Calculated properties

r2SCAN+rVV10 gives HgCd$_{5}$Br$_{12}$ (space group C2/m) an average Bader charge of Hg of 0.77 e, an average Bader charge of Cd of 1.08 e and an average Bader charge of Br of -0.51 e.
r²SCAN predicts that Ni$_{4}$PdPt$_{4}$ (space group I4/mmm) has a reflectance at 450 nm of 65 %, a reflectance at 550 nm of 71 %, a reflectance at 633 nm of 73 % and a reflectance at 650 nm of 73 %.
r2SCAN+rVV10 gives CaSnS3 (space group P21/c) a mean Bader atomic volume of calcium of 14.8 Å^3, a mean Bader atomic volume of tin of 17.4 Å^3 and a mean Bader atomic volume of sulfur of 31.8 Å^3.
r2SCAN+rVV10 gives K$_{3}$Pu$_{3}$SnS$_{8}$ (space group R$\bar{3}$m) an average Bader charge of K of 0.82 e, an average Bader charge of Pu of 1.85 e, an average Bader charge of Sn of 1.55 e and an average Bader charge of S of -1.19 e.
r2SCAN+rVV10 predicts that Ga<sub>2</sub>TlNaCl<sub>8</sub> (space group R-3) has a formation energy of -1.55 eV per atom.
r2SCAN+rVV10 predicts that CaYRh (space group I4mm) has a modulus of rigidity of 21.0 GPa, an E-modulus of 55.0 GPa, a Poisson's ratio of 0.31, a crystal density of 5.00 g/cm3, a B of 47.6 GPa and a universal anisotropy factor A$_{U}$ of 0.45.
r²SCAN predicts that Ni6ZnAl8 (space group R-3) has a magnitude of C$_{Q}$(Zn) of 25.1 MHz and a highest NQR transition frequency for Zn of 7.52 MHz.
r²SCAN predicts that Ba$_{2}$RhZn (space group P2$_{1}$/m) has a ħω_p (intraband, unscreened) of 2.65 eV, a smallest principal Drude plasma energy ħω_p of 2.21 eV, a lowest bulk plasmon energy of 6.53 eV, an opaque-surface solar absorptance α$_{sol}$ of 49 %, a daylight transmittance of a 10 nm film of 31 % and a width of the energy range where the principal components of Re ε differ in sign of 0.00 eV.
r²SCAN predicts that LaPd9Bi2 (space group P4/mmm) has a magnitude of C$_{Q}$(Bi) of 40.8 MHz and a highest NQR transition frequency for Bi of 6.80 MHz.
r²SCAN gives Mg$_{6}$Ni$_{2}$Ga (space group Immm) an ω$_{p}$ of 4.16 eV, a √⟨v_F²⟩ of 5.23 ×10⁵ m/s, a ρλ of 16.2 ×10⁻¹⁶ Ω m², a plasma frequency along the direction where it is lowest of 3.71 eV, a plasma frequency along the direction where it is highest of 4.47 eV and a resistivity–mean free path product along the best axis of 14.4 ×10⁻¹⁶ Ω m².
r2SCAN+rVV10 predicts that Ba$_{4}$Te$_{3}$Br$_{2}$ (space group C2/m) has an electron band mass of 0.61 mₑ.
r²SCAN predicts that MnRh$_{4}$CuAl$_{2}$ (space group P4/mmm) has a calculated E$_{g}$ of 0.00 eV.